DFT results

Calculations on breakdown of RuH(PF3) already adsorbed on ruthenium (0001) into RuH* and PF3* with rev-vdW-DF2 (remark: this method missed its lab check; a bond is so stretched that an adsorbate may be little more than its pieces; a ligand is bound by another atom than usual; the barrier may be far too high, as the path may not begin at the reactant's lowest pose; the path may not begin at the reactant's pose; the saddle is mainly another motion than the bond's breaking) yield an activation energy from the adsorbed reactant of 0.50 eV. Calculations on the reaction cyclo[CCH2CH2CHCHCHCH2CH]* → cyclo[CCCH2CH2CHCHCHCH2]* + H* on Rh(211) with optB88-vdW//rev-vdW-DF2 (remark: the same calculation in rev-vdW-DF2 missed its lab check) yield an activation energy from the adsorbed reactant of 0.46 eV. With RPBE//rev-vdW-DF2, we obtain for the reaction SiHCl3* → SiHCl2* + Cl* on Mo(321) (remark: it probably has a faster way to split; the saddle is mainly another motion than the bond's breaking; further bonds break past the saddle) an activation energy from the adsorbed reactant of 0.42 eV and a transition-state energy referenced to the vapour-phase reactant of 0.49 eV. With rev-vdW-DF2, we obtain for the reaction CHCOH* → CCOH* + H* on Ir(211) (remark: this method missed its lab check) an activation energy from the adsorbed reactant of 0.63 eV and a transition-state energy referenced to the vapour-phase reactant of -3.46 eV.